Simulation summary

According to r2SCAN on HSE06 geometries, a complex of Nb incorporated on the Zr sublattice and a missing O atom in baddeleyite (zirconium oxide) (charge 0, spin 1/2, on the O site with 4 Zr at a mean 2.21 Å, about C1 symmetry, nucleus: Zr with 6 O at 2.07 to 2.22 Å, 3.39 Å from the atom with the most spin) (remark: hardly checked against measurements for such a metal; the isotropic part is numerically unsure by about 3 MHz; the isotropic part lacks core polarization; in a test radical the isotropic part was over 25% off the all-electron value) has an isotropic ⁹¹Zr hyperfine coupling a of 14.8 MHz.
At the HSE level, Al on Si's site next to a vacancy of O in ZrSiO4 (space group I41/amd) (charge 0, spin 1/2, about Cs symmetry, nucleus: Zr with 8 O at 2.12 to 2.28 Å, 3.63 Å from the atom with the most spin) (remark: the isotropic part is numerically unsure by about 3 MHz; the isotropic part lacks core polarization) shows an isotropic ⁹¹Zr hyperfine coupling a of -14.3 MHz.
At the DD-PBE0 on HSE06 geometries level, a complex of La incorporated on the Zr sublattice and Ta incorporated on the Hf sublattice in hafnium zirconate (space group Pc) (polar orthorhombic phase, Hf and Zr in alternate (001) planes, charge +1, spin 1/2, about C1 symmetry, nucleus: Zr with 7 O at 2.02 to 2.27 Å, 2.12 Å from the atom with the most spin) (remark: a lower, rearranged state exists; the isotropic part is numerically unsure by about 3 MHz; the isotropic part lacks core polarization) shows an isotropic ⁹¹Zr hyperfine coupling a of 14.8 MHz.
According to r2SCAN on HSE06 geometries, La on Hf's site next to Zr on Hf's site in HfO2 (space group Pca21) (charge 0, spin 1/2, about C1 symmetry, nucleus: Zr with 7 O at 1.98 to 2.31 Å, part of the defect, 3.69 Å from the atom with the most spin) (remark: a lower, rearranged state exists; the isotropic part is numerically unsure by about 3 MHz; the electron may be partly the host's own; the isotropic part lacks core polarization; in a test radical the isotropic part was over 25% off the all-electron value) has an isotropic ⁹¹Zr hyperfine coupling a of 0.02 MHz.
According to PBEsol on HSE06 geometries, Ca on Al's site next to Zr on Al's site in alpha-Al2O3 (space group R-3c) (charge +1, spin 1/2, about C1 symmetry, nucleus: Zr with 6 O at 2.01 to 2.09 Å, part of the defect, 5.37 Å from the atom with the most spin) (remark: the isotropic part is numerically unsure by about 3 MHz; the isotropic part lacks core polarization) has an isotropic ⁹¹Zr hyperfine coupling a of 0.73 MHz.
At the HSE level, a complex of Ge incorporated on the Y sublattice and Zr incorporated on the Y sublattice in cubic yttrium(III) oxide (charge +1, spin 1/2, on the Y site with 6 O at a mean 2.28 Å and the Y site with 6 O at a mean 2.28 Å, about C1 symmetry, nucleus: Zr with 6 O at 2.00 to 2.21 Å, part of the defect, 3.87 Å from the atom with the most spin) (remark: this charge is never the stable one; the isotropic part is numerically unsure by about 3 MHz; the isotropic part lacks core polarization) shows an isotropic ⁹¹Zr hyperfine coupling a of 1.46 MHz.
At the DD-PBE0 on HSE06 geometries level, a complex of Zr incorporated on the Si sublattice and the K interstitial in alpha-quartz silicon(IV) oxide (charge 0, spin 1/2, about C1 symmetry, nucleus: Zr with 4 O at 1.98 to 2.03 Å, part of the defect and with the most spin) (remark: hardly checked against measurements for such a metal; this charge is never the stable one; much of the isotropic part may be the PAW potential's error; the isotropic part is numerically unsure by about 3 MHz; the orbital term is left out, and may be large; the isotropic part lacks core polarization) shows an isotropic ⁹¹Zr hyperfine coupling a of -307 MHz.
According to DD-PBE0 on HSE06 geometries, Zr on La's site next to a vacancy of O in hexagonal La2O3 (space group P-3m1) (charge +2, spin 1/2, on the O site with 4 La at a mean 2.39 Å, about C3v symmetry, nucleus: Zr with 6 O at 2.14 to 2.18 Å, part of the defect, 4.04 Å from the atom with the most spin) (remark: hardly checked against measurements for such a metal; the isotropic part is numerically unsure by about 3 MHz; the isotropic part lacks core polarization) has an isotropic ⁹¹Zr hyperfine coupling a of 4.68 MHz.
At the PBEsol on HSE06 geometries level, Zr incorporated on the Mg sublattice in B1 magnesium monoxide (charge 0, spin 1, about D4h symmetry, nucleus: Zr with 6 O at 2.21 to 2.28 Å, part of the defect and with the most spin) (remark: hardly checked against measurements for such a metal; a mean over unlike nuclei or directions; much of the isotropic part may be the PAW potential's error; the isotropic part is numerically unsure by about 3 MHz; the orbital term is left out, and may be large; the isotropic part lacks core polarization) shows an isotropic ⁹¹Zr hyperfine coupling a of 67.9 MHz.